{"compound": "tetragonal AuPt2Pd", "space_group": "P4/mmm", "method": "r²SCAN", "ΔE_f [eV per atom]": 0.03}
{"compound": "rhombohedral Ti5O8", "space_group": "R3", "method": "r2SCAN+U", "ΔE_f [eV per atom]": -3.17}
{"compound": "WFe5Si2", "space_group": "P-4m2", "method": "r²SCAN", "ΔE_f [eV per atom]": -0.06}
{"compound": "orthorhombic SnCrF7", "space_group": "Cmme", "method": "r2SCAN+U+rVV10", "ΔE_f [eV per atom]": -2.79}
{"compound": "monoclinic BiAl5P4", "space_group": "P21", "method": "r²SCAN", "ΔE_f [eV per atom]": -0.55}
{"compound": "monoclinic NbLa2Ba2As5", "space_group": "P21/m", "method": "r²SCAN", "ΔE_f [eV per atom]": -1.37}
{"compound": "triclinic Sc2BiO5", "space_group": "P1", "method": "r2SCAN+rVV10", "ΔE_f [eV per atom]": -2.83}
{"compound": "cubic Zn2HfMg", "space_group": "Fm-3m", "method": "r²SCAN", "ΔE_f [eV per atom]": -0.15}
{"compound": "RbNbO3", "space_group": "P-1", "method": "r²SCAN", "ΔE_f [eV per atom]": -2.73}
{"compound": "triclinic MoSr2OS3", "space_group": "P-1", "method": "r²SCAN", "ΔE_f [eV per atom]": -1.96}
{"compound": "rhombohedral Ba2V3BF22", "space_group": "R3", "method": "HSE06", "ΔE_f [eV per atom]": -3.13}
{"compound": "triclinic LiLuN3O9Cl", "space_group": "P1", "method": "HSE06", "ΔE_f [eV per atom]": -1.05}
{"compound": "triclinic RhAl2O5", "space_group": "P-1", "method": "r²SCAN", "ΔE_f [eV per atom]": -2.29}
{"compound": "hexagonal Pd9Mn3LaSrSb3P4", "space_group": "P-6", "method": "r²SCAN", "ΔE_f [eV per atom]": -0.71}
{"compound": "triclinic CoGeS4", "space_group": "P1", "method": "r2SCAN+rVV10", "ΔE_f [eV per atom]": -0.41}
{"compound": "rhombohedral WAl6O12", "space_group": "R-3", "method": "HSE06", "ΔE_f [eV per atom]": -2.90}
{"compound": "Cu2Se3", "space_group": "P-3m1", "system": "no spin", "method": "r2SCAN+rVV10", "ΔE_f [eV per atom]": -0.14}
{"compound": "NbMoSn2", "space_group": "P21", "method": "r²SCAN", "ΔE_f [eV per atom]": 0.08}
{"compound": "orthorhombic TiCrF8", "space_group": "Cmm2", "method": "r2SCAN+U+rVV10", "ΔE_f [eV per atom]": -3.07}
{"compound": "orthorhombic AlBiO3", "space_group": "Pca21", "method": "r²SCAN", "ΔE_f [eV per atom]": -2.25}
{"compound": "triclinic MoNbGaO7", "space_group": "P-1", "method": "r2SCAN+rVV10", "ΔE_f [eV per atom]": -2.38}
{"compound": "orthorhombic Ca2As2O7 (calcium pyroarsenate)", "space_group": "Imma", "method": "r²SCAN", "ΔE_f [eV per atom]": -2.16}
{"compound": "NiAl2", "space_group": "Fm-3m", "method": "r²SCAN", "ΔE_f [eV per atom]": -0.45}
{"compound": "cubic Co2Mn3Si", "space_group": "Fd-3m", "method": "r²SCAN", "ΔE_f [eV per atom]": -0.29}
{"compound": "monoclinic MoSn2O7", "space_group": "P21/c", "method": "r2SCAN+rVV10", "ΔE_f [eV per atom]": -1.98}
{"compound": "Sc2Ir2B", "space_group": "C2/c", "method": "r²SCAN", "ΔE_f [eV per atom]": -0.81}
{"compound": "monoclinic NbBiSbSe6", "space_group": "C2", "method": "r2SCAN+rVV10", "ΔE_f [eV per atom]": -0.49}
{"compound": "tetragonal Al2MoTi5", "space_group": "I4/mmm", "method": "r²SCAN", "ΔE_f [eV per atom]": -0.28}
{"compound": "monoclinic Ni2Ca2NaO6", "space_group": "C2/c", "method": "r2SCAN+U", "ΔE_f [eV per atom]": -1.89}
{"compound": "hexagonal GaVTi2", "space_group": "P-6m2", "method": "r²SCAN", "ΔE_f [eV per atom]": -0.28}
{"compound": "triclinic Zn2Ag2SiO5", "space_group": "P1", "method": "r²SCAN", "ΔE_f [eV per atom]": -1.56}
{"compound": "trigonal Zr3CsF13", "space_group": "P-3m1", "method": "r²SCAN", "ΔE_f [eV per atom]": -3.94}